Calculated properties

## triclinic RbCoCr2O8 (P-1, No. 2)
r2SCAN+U results
4p-projected electron count per Rb site in the occupied bands: 6.0
normalized first moment of the occupied Rb 4p projected density of states about the VBM: -8.64 eV
3d-projected electron count per Co site in the occupied bands: 7.1
normalized first moment of the occupied Co 3d projected density of states about the VBM: -2.27 eV
3d-projected electron count per Cr site in the occupied bands: 3.9
normalized first moment of the occupied Cr 3d projected density of states about the VBM: -3.95 eV

## tetragonal Hf4NbPd3 (P4/mmm, No. 123)
r2SCAN results
5d-projected electron count per Hf site in the occupied bands: 2.9
hafnium 5d band centre (filled states only, Fermi level at zero): -2.36 eV
4d-projected electron count per Nb site in the occupied bands: 4.4
niobium 4d band centre (filled states only, Fermi level at zero): -1.61 eV
4d-projected electron count per Pd site in the occupied bands: 9.2
palladium 4d band centre (filled states only, Fermi level at zero): -4.02 eV

## ScV4Mn5 (P4/mmm)
r2SCAN results
3d-projected electron count per Sc site in the occupied bands: 2.0
scandium 3d band centre (filled states only, Fermi level at zero): -1.37 eV
3d-projected electron count per V site in the occupied bands: 3.9
vanadium 3d band centre (filled states only, Fermi level at zero): -1.78 eV
3d-projected electron count per Mn site in the occupied bands: 5.7
manganese 3d band centre (filled states only, Fermi level at zero): -2.51 eV

## tetragonal Y5Cu2Sb (I4/mcm, No. 140)
r2SCAN results
4d-projected electron count per Y site in the occupied bands: 2.1
yttrium 4d band centre (filled states only, Fermi level at zero): -1.57 eV
3d-projected electron count per Cu site in the occupied bands: 9.7
copper 3d band centre (filled states only, Fermi level at zero): -3.20 eV
5s-projected electron count per Sb site in the occupied bands: 1.5
antimony 5s band centre (filled states only, Fermi level at zero): -9.84 eV